Computed values

TiMoCu (space group P4/nmm)
functional: PBEsol
heat of formation: -0.17 eV per atom

RbSmSe2 (space group R-3m)
functional: r2SCAN
heat of formation: -1.86 eV per atom

MgZnCdS2Se (space group Cc)
functional: r2SCAN
heat of formation: -1.10 eV per atom

Al2InSi3C3N3 (space group P31m)
functional: WC
heat of formation: -0.60 eV per atom

palladium tetrafluoride (space group Cmce)
functional: rev-vdW-DF2
remark: doubtful: it includes the strain energy of another functional's geometry
heat of formation: -1.15 eV per atom

Cu2HgGeS3Te (space group Cm)
functional: r2SCAN+SOC
remark: doubtful: it includes the strain energy of another functional's geometry
heat of formation: -0.31 eV per atom

HfAuN (space group Pmmn)
functional: PET-OMat-S (machine-learned potential)
remark: doubtful
heat of formation: -1.16 eV per atom

4H(a)-tantalum diselenide, nanosheet, 1-layer-thick film
functional: rev-vdW-DF2
remark: doubtful: it includes the strain energy of another functional's geometry
heat of formation: -0.72 eV per atom